Computed values

| Formula | Symmetry | Case | experimental value | Method | Remark | Result |
|---|---|---|---|---|---|---|
| Be2Ru(10-10) surface | P63/mmc, hexagonal | film thickness 7.5 Å | bulk Be2Ru (phase not stated): band gap 0 eV (a metal, no gap) | r²SCAN+SOC | - | calculated E_gap 0.00 eV |
| Cd3Zn4S4Se3 | R3m, rhombohedral | neutral O in an interstitial position (O_{i}), 42-atom simulation cell, with respect to the elemental phases | - | vdW-DF2 | doubtful: it includes the strain energy of another functional's geometry | ΔEf 0.14 eV |
| Zr4CoNi3 | Pmm2, orthorhombic | Y-on-Zr substitution (YZr) (next to 4 Co and 3 Ni), 1 out of 16 | - | DFT (r2SCAN) | - | density of states within about 0.4 eV of the Fermi energy 0.744 states/eV per atom |
| Ag3CuO2 | R-3m, rhombohedral | N-on-O substitution (NO), 1 out of 8 | - | DFT (r2SCAN) | - | a-axis lattice constant 6.912 Å; unit cell dimension c 7.150 Å; average distance from the dopant site to its nearest neighbor 1.777 Å; relative change in volume per atom -0.864 % |
| Cu2CdSnSSe3 | Cm, monoclinic | Te-on-Se substitution (TeSe) (site 2 of 2), 1 out of 12 | - | r²SCAN0 | doubtful | calculated max. energy gap near EF 1.706 eV |
| Ag7Cu2 | C2/m, monoclinic | - | - | DFT-PBEsol | - | bulk modulus B0 126 GPa |
| Rb2NaZrOF5 | I4mm, tetragonal | - | - | GAM | doubtful: it includes the strain energy of another functional's geometry | E_form -3.05 eV/atom |
| Ag3TeSe3Br | R3m, rhombohedral | As-on-Se substitution (AsSe), 1 out of 12 | - | vdW-DF-C09 | - | total magnetization of the cell 0.998 μB; maximum atom-resolved spin moment 0.450 μB |
| ZrGeO4 | I41/a, tetragonal | Ni-on-Ge substitution (NiGe), 1 out of 4 | - | M05 | doubtful: the run may have ended in a false, metastable or unconverged electronic or spin state | calculated max. energy gap near EF 3.175 eV; total magnetization of the cell 2 μB; maximum atom-resolved spin moment 1.576 μB |
| Au4Zn3In | P4/mmm | - | - | DFT (LDA) | - | density of states within about 0.4 eV of the Fermi energy 0.246 states/eV per atom |
| pyrochlore Mn2Sb2O7 | - | S-on-O substitution (SO) (4-fold site), 1 out of 28 | - | DFT (r2SCAN) | not the ground state | total magnetization of the cell 39.98 μB; maximum atom-resolved spin moment 4.437 μB |
| LiNiPO4 | Cmcm | Ge substituting for P, 1 in 6 | - | DFT (r2SCAN) | - | a-axis lattice constant 5.387 Å; b-axis lattice constant 8.155 Å; unit cell dimension c 6.110 Å; average of the 4 shortest interatomic distances from the doping site 1.752 Å; relative change in volume per atom 1.235 % |